Task: estimate the GGA-PBEsol result for SrMgCu2Zn2 in P-3m1.
Answer: lowest zone-center optical phonon frequency (negative if imaginary) 83.58 cm⁻¹, phonon-limited in-plane resistivity ρ_ab at 300 K 6.244 micro-ohm cm, c-axis ρ_e-ph at 300 K 26.36 micro-ohm cm, EPC constant λ 0.283 and mean free path l_e of conduction electrons at 300 K 14.16 nm

Task: estimate the GGA-PBEsol result for In3GaO6 in R3.
Answer: lowest zone-center optical phonon frequency (negative if imaginary) 125.8 cm⁻¹, ⟨ε_∞⟩ 5.019, mean long-wavelength refractive index 2.240 and Δn (n_e − n_o) -0.056

Task: estimate the GGA-PBEsol result for Al1 N1 Ti2 in P6₃/mmc (-1% (0001) biaxial strain).
Answer: lowest zone-center optical phonon frequency (negative if imaginary) 105.9 cm⁻¹

Task: estimate the r2SCAN+D3(BJ)-ATM result for As1 Cs2 F5 O1 in I4mm.
Answer: lowest zone-center optical phonon frequency (negative if imaginary) 62.56 cm⁻¹, ⟨ε_∞⟩ 2.123, mean long-wavelength refractive index 1.457 and Δn (n_e − n_o) 0.006

Task: estimate the PET-MAD-S 1.6 (machine-learned potential) result for Ba1 Cu2 Se2 Si1 Te2 in C2.
Answer: lowest zone-center optical phonon frequency (negative if imaginary) 27.70 cm⁻¹

Task: estimate the GGA-PBEsol result for C1 Ge3 Sn1 V3 in P3m1 (constrained to the SnSi₃CGe₃ lattice).
Answer: lowest zone-center optical phonon frequency (negative if imaginary) -45.42 cm⁻¹

Q: What does r²SCAN give for Cd1 Mg1 O7 Zn5 in Cm?
A: The lowest zone-center optical phonon frequency (negative if imaginary) is 49.33 cm⁻¹.

Task: estimate the r²SCAN result for Rb2ZnO2 in Ibam (on the lattice of K2ZnO2).
Answer: lowest zone-center optical phonon frequency (negative if imaginary) 56.92 cm⁻¹, ⟨ε_∞⟩ 3.314 and mean long-wavelength refractive index 1.820

Task: estimate the HSE result for Ga4AlPAs4 in R3m (-1.5% biaxial strain in the (0001) plane).
Answer: lowest zone-center optical phonon frequency (negative if imaginary) 48.39 cm⁻¹

Q: What does MACE-MPA-0 (machine-learned potential) give for Fe1 Hf1 Ti2 in Immm?
A: The lowest zone-center optical phonon frequency (negative if imaginary) is 101.6 cm⁻¹.

Task: estimate the HSE result for Ba1 Ir1 O6 Rh1 in P312 (+1% uniaxial deformation along [0001], cell otherwise fixed).
Answer: lowest zone-center optical phonon frequency (negative if imaginary) 76.39 cm⁻¹

Q: What does HSE06+D3(BJ) give for Bi2 Se4 Sr3 Te2 in R-3m?
A: The lowest zone-center optical phonon frequency (negative if imaginary) is 26.35 cm⁻¹.